Simulation summary

r2SCAN predicts that Sc3Ni4Sn2Si2 [Immm] has a Ni-site V_zz of -1.88 ×10²¹ V/m², a nickel electric field gradient (EFG) asymmetry parameter of 0.76, an absolute value of the nuclear quadrupole coupling constant of nickel of 7.38 MHz, a highest NQR transition frequency for Ni of 4.03 MHz, a Sn-site V_zz of 10.5 ×10²¹ V/m² and a tin electric field gradient (EFG) asymmetry parameter of 0.14.
HSE06 gives CaMg6MnO8 [P4/mmm] a calculated band gap E_g of 3.94 eV.
r2SCAN predicts that Mg6ZnSn [Amm2] has a heat of formation of -0.02 eV atom⁻¹.
r²SCAN+rVV10 predicts that Mg(H2PO4)2·4H2O [P-1] has a ΔE(VB1–VB2) of 0.01 eV.
r2SCAN gives Na2ReF6 [P42/mnm] a site-projected magnetic moment of Re of 1.49 μB.
HSE06 predicts that CsYTeSe [R3m] has a calculated band gap E_g of 2.20 eV.
r2SCAN predicts that RbKZnSn [P21/m] has an electron effective mass along the b axis of 0.60 m0, an effective mass m_n* for electrons 9° away from [10−1] of 0.82 m0 and an effective mass m_n* for electrons 14° away from [101] of 1.7 m0.
HSE06 gives Rb2UPuO6 [Fm-3m] a calculated band gap E_g of 2.85 eV.
r²SCAN+rVV10 gives Tl2HgGeSe4 [I-42m] a ΔE(VB1–VB2) of 0.69 eV.
r²SCAN+rVV10 gives AgV4S8 [Pm] a second-order elastic constant C44 of 13.6 GPa, a second-order elastic constant C55 of 9.9 GPa, a second-order elastic constant C66 of 61.1 GPa, a second-order elastic constant C15 of 2.6 GPa, a second-order elastic constant C25 of -3.0 GPa and a second-order elastic constant C35 of 0.4 GPa.
r2SCAN predicts that Co3RuSb12 [R-3] has a second-order elastic constant C11 of 163 GPa, a second-order elastic constant C12 of 53.9 GPa, a second-order elastic constant C13 of 63.7 GPa, a second-order elastic constant C33 of 149 GPa, a second-order elastic constant C44 of 58.6 GPa and a second-order elastic constant C14 of -14.7 GPa.
r2SCAN gives Pd6Al2Ge [P42/mnm] an electronic density of states at the Fermi level N(E_F) of 0.41 per eV per atom.
HSE06 gives CuPaSe3 [Cmcm] a calculated min. direct gap of 0.70 eV, a calculated energy gap including spin-orbit interaction of 0.36 eV and a calculated minimum direct band gap with spin-orbit coupling of 0.49 eV.
r²SCAN+U+rVV10 shifted to the HSE06 gap predicts that VOBr [Pmmn] has a refractive index at 589 nm for light polarized along a of 2.22, a n_b(589 nm) of 2.07 and a RI at 589 nm (along c) of 2.13.
r2SCAN predicts that BaCo2GeAs [I4mm] has a Ba-site V_zz of -9.73 ×10²¹ V/m², a barium electric field gradient (EFG) asymmetry parameter of 0.13, an absolute value of the nuclear quadrupole coupling constant of barium of 55.5 MHz, a highest NQR transition frequency for Ba of 27.8 MHz, a Co-site V_zz of -1.66 ×10²¹ V/m² and a cobalt electric field gradient (EFG) asymmetry parameter of 0.64.
r²SCAN+rVV10 gives Sc4SBr6 [Pbam] an electron occupation of the 3d subshell per scandium atom of 1.9, a scandium 3d band centre (filled states only, Fermi level at zero) of -3.22 eV, an electron occupation of the 3p subshell per sulfur atom of 4.6, a sulfur 3p band centre (filled states only, Fermi level at zero) of -6.08 eV, an electron occupation of the 4p subshell per bromine atom of 5.4 and a bromine 4p band centre (filled states only, Fermi level at zero) of -5.22 eV.